Q: What does HSE give for Cr on Ga's site in zinc-blende GaAs (F-43m) (charge 0, spin 3/2, about C3v symmetry, nucleus: As with 4 Ga at 2.45 Å, 6.14 Å from the atom with the most spin, mean of 3 alike)?
A: The ⁷⁵As nuclear quadrupole coupling constant is -3.55 MHz, the asymmetry parameter η is 0.58, the spin-up minus spin-down electron count in the atom's Voronoi cell is 0.002 electrons and the atomic s spin population ρs (PAW sphere) is 0.001 electrons.